Simulation summary

According to r2SCAN on r2SCAN+rVV10 geometries, a surface Al atom (bonded to 5 O; 0.7 Å below the adsorbate-free surface's top heavy atom) beside reacted AlMe3 (split into CH3Al (on O) and 2 × CH3 (on Al)) on bare alpha-Al2O3 (0001) (adsorbed at a surface density of 0.73 × 10¹⁴ per cm²) (remark: other products may be lower) has a Bader atomic charge q(Al) in the electronic ground state of 2.48 e and an atoms-in-molecules (AIM) charge on Al with the core vacancy present and its charge counted of 2.92 e.
According to r2SCAN, an aluminum–nitrogen divacancy (V_Al–V_N) in aluminum nitride AlN (charge -2, atom: Al with 4 N at 1.78 to 1.92 Å, 3.1 Å from the defect) (remark: the vacancy's electrons may be shared out unevenly) has a ground-state q_Bader(Al) of 2.40 e and an Al Bader charge variation ΔQ with respect to the perfect lattice of 0.00 e.